First-principles data

* amorphous oxide with a metal composition of In:Ga:Zn = 2:1:3, Zn atom (bonded to 4 O; 3.91 Å from the defect) at an O vacancy with one H 2.6 Å away (charge -1; as H on metal; the missing O was bonded to 3 In and 1 Zn; the metals nearest to the vacant site are In at 1.8 Å, Zn at 2.3 Å, In at 2.3 Å, In at 2.6 Å and Zn at 2.8 Å): r²SCAN (remark: not checked against measurements; a learned potential made the glass; it may ionize in a larger cell; metals trap two of the electrons, and in HSE06 such forms are almost never as stable as charge +1; without the cell's charged background, about 0.2 eV higher per unit of positive charge; with the core hole its sign may differ) initial-state Zn 1s binding-energy shift (relative to its element's mean in the defect-free film) -0.17 eV, initial-state Zn 1s binding-energy shift (relative to the same atom without the defect) -0.08 eV
* amorphous ternary oxide containing indium and zinc in a mole ratio of 2 to 1, Zn atom (bonded to 4 O; to 5 O without the defect; 3.70 Å from the defect) at an O vacancy holding two H (charge +2; as one H on metal and a hydroxyl; the missing O was bonded to 4 In; nearest metals In at 2.1 Å, In at 2.3 Å, In at 2.3 Å, In at 2.7 Å and Zn at 3.7 Å): r²SCAN (remark: not checked against measurements; a learned potential made the glass; without the cell's charged background, about 0.2 eV higher per unit of positive charge; with the core hole its sign may differ) initial-state Zn 1s binding-energy shift (relative to its element's mean in the defect-free film) 0.18 eV, initial-state Zn 1s binding-energy shift (relative to the same atom without the defect) 0.17 eV
* amorphous ternary oxide containing indium and zinc in a mole ratio of 1 to 3, Zn atom (bonded to 4 O; 2.48 Å from the defect) at interstitial H (charge +1; as a hydroxyl; nearest metals Zn at 2.4 Å, In at 2.5 Å, Zn at 2.5 Å, In at 2.6 Å and Zn at 3.0 Å): r²SCAN (remark: not checked against measurements; a learned potential made the glass; without the cell's charged background, about 0.2 eV higher per unit of positive charge; with the core hole its sign may differ) initial-state Zn 1s binding-energy shift (relative to its element's mean in the defect-free film) 0.28 eV, initial-state Zn 1s binding-energy shift (relative to the same atom without the defect) -0.04 eV
* amorphous ternary oxide containing indium and zinc in a mole ratio of 1 to 2, Zn atom (bonded to 4 O; 3.00 Å from the defect) at an O vacancy with two H 4.1 and 4.2 Å away (charge 0; as two H on metals; the missing O was bonded to 4 In; the metals nearest to the vacant site are In at 2.3 Å, In at 2.6 Å, In at 2.6 Å, In at 2.8 Å and Zn at 3.0 Å): r²SCAN (remark: not checked against measurements; a learned potential made the glass; with the core hole its sign may differ) initial-state Zn 1s binding-energy shift (relative to its element's mean in the defect-free film) -0.26 eV, initial-state Zn 1s binding-energy shift (relative to the same atom without the defect) -0.06 eV